Computed values

When acid hydrolysis of the Ta–O bond in the Ta2O5 cluster model TaO(OH)2-OTaO(OH)2 by aqueous H3O⁺ (1 further explicit water, etchant at 1 mol/L, hydrolysis) is calculated with PBE0-D3(BJ)/SMD//B3LYP-D4 (remark: this method missed its lab check; rough, as its top isn't a saddle; the metal has fewer neighbors than in many solids, so may react far more easily than its film; the metal may hold too few waters; with so few waters the separated reactants lie too high, so the etchant seems too reactive; ωB97M-V's barriers on metals are below measured ones; forms with a further bridge, which can be much lower, were left out), the free energy of activation ΔG_act (25 °C, max. rise from reactants or any prior minimum) is 46.3 kJ mol⁻¹ and the log10 of the per-bond transition state theory rate in s⁻¹ at 25 °C in 1 M etchant is 4.7.
When HfO2 in the orthorhombic Pbcn structure with 12.5% Sc on the cation sublattice and 3.12% charge-compensating vacancies on the O sublattice (fully relaxed Hf28Sc4O62 supercell, one special quasi-random structure) is calculated with r2SCAN (remark: not checked against measurements), the shortest pseudocubic lattice parameter is 4.921 Å, the pseudocubic lattice parameter b_pc, with a_pc ≤ b_pc ≤ c_pc is 5.226 Å and the longest cell edge in the pseudocubic setting is 5.697 Å.
We ran ωB97M-V/SMD//B3LYP-D4 with no outer waters on the aqueous conversion of [Si(C2O4)2(H2O)2] (octahedral, singlet, ligand bound by 4 carboxyl O) to [Si(C2HO4)(C2O4)(OH)(H2O)2] (octahedral, singlet, ligand bound by 3 carboxyl O, protonated at carboxyl O) (balanced by liquid water; ligand, in any protonation state: oxalate) (remark: not checked against measurements) and found that its standard Gibbs free energy change at 25 °C is 19.5 kJ mol⁻¹.
We ran r2SCAN on an O atom (neighbours Ga at 1.84 Å (which has 4 O), Zn at 1.99 Å (5 O), In at 2.11 Å (5 O); 2.63 Å from the defect) at interstitial H (charge 0; as H on metal; nearest metals Zn at 1.9 Å, Zn at 1.9 Å, In at 2.8 Å, In at 3.0 Å and Ga at 3.2 Å) in a-InGaZnO (In:Ga:Zn = 2:3:1) (remark: a learned potential made the glass; this form is never the stable one in HSE06) and found that its ¹⁷O isotropic hyperfine coupling constant is -10.6 MHz, its smallest-magnitude principal value of the ¹⁷O hyperfine tensor is 1.3 MHz, its ¹⁷O hyperfine coupling A_yy (intermediate-magnitude principal value) is 1.7 MHz and its largest-magnitude principal value of the ¹⁷O hyperfine tensor is -34.8 MHz.
We ran RPBE//rev-vdW-DF2 on the reaction CH3CHC* → CH2CHC* + H* on Rh(111) (remark: not checked against measurements) and found that its ΔE of reaction with adsorbates at infinite separation is 0.30 eV.
When an H atom (of a hydroxyl; nearest O at 0.993 and 1.77 Å; its O has Ga at 1.87 Å (which has 4 O), In at 2.27 Å (5 O)) at an O vacancy holding two H (charge +2; as one H on metal and a hydroxyl; the missing O was bonded to 3 In and 1 Ga; nearest metals In at 2.1 Å, In at 2.2 Å, Ga at 2.3 Å, In at 2.4 Å and Ga at 3.4 Å) in amorphous InGaZnO4 is calculated with LAK on r2SCAN geometries (remark: such values missed their lab check, which had only other elements; a learned potential made the glass), the quadrupolar coupling C_Q(²H) is 0.214 MHz and the asymmetry parameter of the nuclear quadrupole interaction is 0.01.
When the reaction O-H* + HfCl4 → O-HfCl3* + HCl at a full inhibitor layer of (dimethylamino)trimethylsilane (bound by SiMe3(NMe2) + H* → SiC3H9* + C2H7N; 2.8 per nm²), less one molecule per cell, on amorphous SiO2 with 4.1 OH per nm² (1.45 nm² cell, gas at 10 Pa) is calculated with transition-state theory on optB88-vdW//r2SCAN+rVV10 (remark: not checked against measurements; one patch of a glass that a learned potential made; the slab has a lower form; with estimated vibrations), the log10 of the site-normalized net reaction rate in s⁻¹ at 150 °C, with competing channels neglected is 3.8, the log10 of the site-normalized net reaction rate in s⁻¹ at 250 °C, with competing channels neglected is 3.1 and the log10 of the site-normalized net reaction rate in s⁻¹ at 350 °C, with competing channels neglected is 2.6.
We ran HSE06 on AuTe2Cl (Cmcm) (r2SCAN structure, axes a < c < b) (remark: without dispersion, so weakly bound layers or chains may lie too far apart; its Fermi surface is small, so slight doping could change this greatly) and found that its ballistic conductance per unit area across the (111) plane is 0.0183 ×10¹⁵ S/m².
We ran HSE06-D3(BJ) on r2SCAN+rVV10 geometries on an antiparallel bilayer of PtSe2 on SnS2 sliding from AbC AcB to AbC BaC stacking (sites lettered from the bottom, anions in capitals, strained to a common lattice) (remark: not checked against measurements) and found that its change in electrostatic potential difference across the slab (vacuum above minus vacuum below) is -138.0 mV and its 2D ferroelectric polarization (half the magnitude of the out-of-plane dipole change per area on switching) is 0.611 pC/m.
When dissociative electron ionisation of an isolated SnCl4 molecule into SnCl3⁺, atomic chlorine and 2 outgoing electrons is calculated with CCSD(T)//ωB97X-D3(BJ) (remark: not checked against measurements), the thermodynamic threshold (T = 0 K) is 12.23 eV.
When aqueous-phase Zr–N bond scission by F⁻ in the model cluster Zr(OH)3-NH2 for the oxidised surface of zirconium nitride (extra explicit waters: 3, etchant: 1 M, path: new group binds to the metal first) is calculated with B3LYP-D4/C-PCM (remark: this method missed its lab check; the metal has fewer neighbors than in many solids, so may react far more easily than its film; the metal may hold too few waters; ωB97M-V's barriers on metals are below measured ones), the ΔG(lower → upper point) at T = 25 °C using the barrier-determining pair from ωB97M-V is 34.2 kJ mol⁻¹.
We ran ωB97M-V//ωB97X-D3(BJ) on the gas-phase dissociation TiH2F → TiHF + H (remark: not checked against measurements; an electronic state is unsure) and found that its dissociation energy at 0 K is 2.68 eV.
We ran ωB97X-D3(BJ) on gaseous Se(OH)⁺ (triplet, cation of: hydroxoselenium) and found that its energy of zero-point vibrations is 0.337 eV.
We ran CCSD(T)//ωB97X-D3(BJ) on gaseous InOI (name: iodooxoindium) (remark: not checked against measurements; probably a little low, as the bonds to iodine come out too short) and found that its vertical electron affinity (VEA) is 1.00 eV and its anion VDE is 3.08 eV.
We ran ωB97X-D3(BJ) on the gas-phase protolysis WH2Cp2 + HCOOH → WH(HCOO)Cp2 + H2 and found that its bond length r(W–H) (reactant 1, reacting bond) is 1.70 Å, its MBO of the reacting W–H bond in reactant 1 is 0.90, its Hirshfeld atomic charge on tungsten in reactant 1 is 0.17 e, its second reactant's reacting H–O bond length is 0.97 Å and its Mayer bond order of the second reactant's reacting hydrogen–oxygen bond is 0.95.
When a vacancy of Zr in monoclinic ZrO2 (P21/c) (charge -4, atom: O with 2 Zr at 1.93 to 2.02 Å, 2.2 Å from the defect) is calculated with r2SCAN, the QTAIM atomic charge of O in the ground state is -1.20 e and the Bader charge difference Δq of O (defective minus pristine crystal) is 0.10 e.
We ran PBE0-D3(BJ)//ωB97X-D3(BJ) on gaseous NiMe⁺ (triplet, cation of: methylnickel) (remark: the singlet is spin-contaminated, so the true gap is probably about twice this) and found that its electronic energy difference (singlet minus triplet) is 0.48 eV.
When the (111) face of orthorhombic Rh2Si (Pnma, No. 62) (outer planes as cut: Si/Si/Rh/Rh at depths of 0.0/0.2/0.8/1.0 Å, axes: 5.5 × 3.9 × 7.4 Å) is calculated with optB88-vdW//rev-vdW-DF2 (remark: not checked against measurements), the E_surf (at mid-range chemical potentials) is 2.22 J/m^2.
When wurtzite GaN co-doped with Zn (16.7% of cation sites) and Zr (16.7% of cation sites) ((0001) layer biaxially strained by 0%, one Ga32Zn8Zr8N48 quasirandom cell, no configurational averaging) is calculated with r2SCAN+rVV10, the CN_eff(N) is 3.9 and the average bond length l_av of N is 1.982 Å.
When cation–anion co-doped tetragonal HfO2 (P42/nmc) with Nb on 3.12% of cation sites and N on 1.56% of anion sites (fully relaxed Hf31NbO63N supercell, one special quasi-random structure) is calculated with r2SCAN+rVV10 (remark: not checked against measurements), the one third of the trace of the optical dielectric tensor is 4.86.
We ran DD-r2SCAN on O_N in zincblende BN (minimum-energy configuration at every charge state) (remark: not checked against measurements) and found that its (-/+) charge transition level above the VBM is 5.93 eV, its d(E_T − E_V)/dp, +1/-1 level is 13 meV/GPa and its linear pressure coefficient of E_CBM − ε(+1/-1) is -10 meV/GPa.
We ran RPBE at r2SCAN's lattice on a vacancy of O next to interstitial H in HfZrO4 (Pc) (polar orthorhombic phase, Hf and Zr in alternate (001) planes, charge -3, at a 3-fold site of O, C1 symmetry, local vibrational mode: the highest of 3) and found that its harmonic vibrational frequency (96-site supercell, single k-point) is 1590 cm-1.
When the reaction CCCH2CH(O)O* → CCCHCH(O)O* + H* on W(110) is calculated with rev-vdW-DF2 (remark: not checked against measurements), the ΔE of reaction with adsorbates at infinite separation is 0.14 eV.
We ran RPBE//r2SCAN+rVV10 on the etch step (*Si)2(*SiCl)SnCl + HCl(g) → (*Si)(*SiCl)SnCl2 + *SiH (HCl breaking the Sn-Si back bond; Sn in place of the reacting Si atom) on (2×1)-reconstructed Si(100) surface with each dimer atom capped by a single Cl (1.18 nm² supercell) (remark: r2SCAN+rVV10 missed its lab check on barriers; a higher saddle may lie on the way; a lower path may exist) and found that its E_a (from the adsorbed state) is 2.04 eV, its E(TS) − E(separated reactants) is 2.07 eV, its reverse barrier height is 1.13 eV and its overall forward barrier (maximum energy rise between any two states in reaction order) is 2.07 eV.
We ran r2SCAN+rVV10 on ZrO2 + 3.12 at.% Ca (cation basis), orthorhombic Pbca, antipolar, with 1.56% of O sites empty to balance the dopant charge (epitaxially strained to the (111) plane of the polar phase at 0% biaxial strain, in its own lowest-energy orientation, single Zr31CaO63 SQS) and found that its crystal volume per cation-sublattice site is 33.97 Å3 and its mean biaxial stress (tension positive) is 1.2 GPa.
When a C atom (in C5H5; bonded to H and 2 C) of the adsorbed product of the step RuCp2 → Ru(C5H5)* + C5H5* on bare Cu(111) (coverage 1.14 per nm²) is calculated with RPBE ΔSCF on r2SCAN+rVV10 geometries (remark: its lab check passed, but had no case like this; the product may have lower forms), the C 1s binding energy (referenced to the Fermi level, calibrated to one measured line) is 284.22 eV.
When the gas-phase silylation HfI4 + SiH4 → Hf(SiH3)I3 + HI is calculated with ωB97M-V//ωB97X-D3(BJ), the ratio of the Eckart tunneling-corrected to the uncorrected rate constant for the highest TS at 100 °C is 1.2, the ratio of the Eckart tunneling-corrected to the uncorrected rate constant for the highest TS at 200 °C is 1.1, the ratio of the Eckart tunneling-corrected to the uncorrected rate constant for the highest TS at 300 °C is 1.1 and the ratio of the Eckart tunneling-corrected to the uncorrected rate constant for the highest TS at 400 °C is 1.1.
We ran PBE0-D3(BJ)//ωB97X-D3(BJ) on the gas-phase dissociative electron attachment e⁻ + InCl2I → InCl2 + I⁻ (remark: not checked against measurements) and found that its thermodynamic threshold (T = 0 K) is -0.37 eV.
We ran a collision-limit estimate on PBE0-D3(BJ) on the gas-phase reaction [Mg(NHMe)2]2 → 2 Mg(NHMe)2 (remark: not checked against measurements) and found that its common logarithm of an upper bound on the high-pressure-limit rate constant in s⁻¹ at 200 °C is -8.9, its common logarithm of an upper bound on the high-pressure-limit rate constant in s⁻¹ at 300 °C is -3.9 and its common logarithm of an upper bound on the high-pressure-limit rate constant in s⁻¹ at 400 °C is -0.4.
When interstitial O in a stack of amorphous Al2O3 between TaN(001) electrodes with 4.8 more O per nm² (1.7 Å from the electrode's outer plane at interface 1, 8.0×10¹³ per cm²) is calculated with r2SCAN (remark: one site in one model), the ΔN_Bader of the electrode due to the defect (positive for electrons gained) is -1.02, the nearest-neighbor distance of the O atom, to Al is 1.84 Å and the Bader partial charge of O is -1.35 e.
We ran PBEsol ΔSCF on r2SCAN+rVV10 geometries on an O atom (bonded to C, and to Al of the surface) of intact adsorbed acetone on amorphous Al2O3 with 7.2 OH groups/nm² (surface coverage 0.90 nm⁻²) (remark: not checked against measurements; one small patch, and a learned potential made the glass; the surface is metastable, as it has a lower form; less sure, as electrons probably drifted into a level that the hole pulls down) and found that its core-level O 1s binding-energy shift (relative to O bonded to C in gaseous acetone) is 0.64 eV.
When the reaction Ru(EtCp)(dmpd)* + O* → Ru(cyclo[C(CH2CH3)CCHCHCH])(dmpd)* + OH* on Ru(10-15) (dmpd: 2,4-dimethylpentadienyl) is calculated with harmonic transition-state theory on rev-vdW-DF2 (remark: this method missed its lab check on barriers; the barrier may be far too high, as the path may not begin at the reactant's lowest pose), the log10 of the forward rate constant in s⁻¹ at 200 °C, per site at unit coverages is -1.1, the log10 of the forward rate constant in s⁻¹ at 300 °C, per site at unit coverages is 1.3, the log10 of the forward rate constant in s⁻¹ at 400 °C, per site at unit coverages is 3.0 and the log10(k_rev/s⁻¹) at 300 °C, per site at unit coverages is -9.5.